compound  space group  functional  result
CaEuAl3O7  P2_1, No. 4  r²SCAN  site-resolved magnetic moment (Eu) 5.98 Bohr magnetons
KPbScCl6  P-31c, No. 163  r2SCAN+rVV10  Bader partial charge averaged over K sites 0.87 e; Bader partial charge averaged over Pb sites 1.36 e; Bader partial charge averaged over Sc sites 2.02 e; Bader partial charge averaged over Cl sites -0.71 e